cubic ReWPb₂O₆ (Fm-3m); SCAN (remark: doubtful: it includes the strain energy of another functional's geometry); ΔEf: -1.49 eV atom⁻¹
trigonal Mn₂YSb₂ (P-3m1); DFT (r2SCAN) (remark: doubtful: it includes the strain energy of another functional's geometry); ΔEf: -0.56 eV atom⁻¹
tetragonal MgGeO₂ (P4mm); SCAN (remark: doubtful: it includes the strain energy of another functional's geometry); ΔEf: -1.80 eV atom⁻¹
ZrWC (Ima2); DFT (PBEsol); ΔEf: 0.02 eV atom⁻¹
orthorhombic NbScSr₂O₆ (Amm2); WC; ΔEf: -3.28 eV atom⁻¹
monoclinic ordered SnS₁.₂₅Se₀.₇₅ (Cm), ordering with Cm symmetry, 50% of pairs unlike; DFT (r2SCAN) (remark: doubtful: it includes the strain energy of another functional's geometry); ΔEf: -0.45 eV atom⁻¹
trigonal ReTaS₂Se₂ (P3m1); r2SCAN+rVV10; ΔEf: -0.69 eV atom⁻¹
tetragonal NiCo₃Fe₄ (P4/mmm); PET-OMat-S (machine-learned potential); ΔEf: -0.02 eV atom⁻¹
Ta6O13 (C2/m); DFT (PBEsol); ΔEf: -2.81 eV atom⁻¹
tetragonal TaTiCSi (P4/mmm); MACE-MPA-0 (machine-learned potential); ΔEf: -0.09 eV atom⁻¹
In2TeS (P21/m); PBE+D2 (remark: doubtful: it includes the strain energy of another functional's geometry); ΔEf: -0.24 eV atom⁻¹
monoclinic Pt₄WNb₃Si₄ (Pm); DFT (PBE) (remark: doubtful: it includes the strain energy of another functional's geometry); ΔEf: -0.65 eV atom⁻¹
RhSn (P63/mmc); DFT (PBEsol); ΔEf: -0.17 eV atom⁻¹
monoclinic ordered Hf₀.₅Zr₀.₅Cl₄ (P2); PBE+D3(BJ); ΔEf: -1.96 eV atom⁻¹
orthorhombic ordered WSe₁.₅Te₀.₅ (Imm2); optB88-vdW (remark: doubtful: it includes the strain energy of another functional's geometry); ΔEf: -0.37 eV atom⁻¹
hexagonal ordered Mg₀.₅Zn₀.₅ (P6₃/mmc); DFT (PBE); ΔEf: -0.07 eV atom⁻¹ [expt.: MgZn (phase not stated): formation enthalpy = -17.6 kJ/mol]